At the DFT (r2SCAN) level, Ta2Mn(001) [I4/mmm] (4.8 Å film) shows a density of states within about 0.2 eV of the Fermi energy of 1.017 states/eV per atom, a spin polarisation near the Fermi level of 18.93 % and a maximum local spin moment of 0.888 μB. According to OFR2, Au2CuZn4 [R-3m] has a density of states within about 0.2 eV of the Fermi energy of 0.274 states/eV per atom. According to HSE12, the (100) surface of Mg2LaZn2 [I4/mmm] (8.6 Å film) has a density of states within about 0.2 eV of the Fermi energy of 0.560 states/eV per atom. At the rVV10 level, a 2D sheet of HfSbS4 [C2/m] (2 layers) shows a density of states within about 0.2 eV of the Fermi energy of 0.332 states/eV per atom. At the HSE12s level, a (100) thin film of Ti2In5 (about 10 Å thick) (remark: doubtful: the cells may be in different spin or electronic states, so their differences needn't come from the stated change) shows a density of states within about 0.2 eV of the Fermi energy of 0.614 states/eV per atom. At the DFT-PBEsol level, NdRu2P2(100) [I4/mmm] (4.0 Å film) (remark: not the ground state; doubtful: the run may have ended in a false, metastable or unconverged electronic or spin state) shows a density of states within about 0.2 eV of the Fermi energy of 2.361 states/eV per atom, a spin polarisation near the Fermi level of 7.36 % and a maximum local spin moment of 0.019 μB. At the HISS level, CrRu2Zn [P4/mmm] shows a density of states within about 0.2 eV of the Fermi energy of 0.310 states/eV per atom and a ⟨vF⟩ of 7.045 10⁵ m/s. At the DFT (r2SCAN) level, ZrInSn2(110) [P4/mmm] (8.2 Å film) (remark: doubtful) shows a density of states within about 0.2 eV of the Fermi energy of 0.551 states/eV per atom.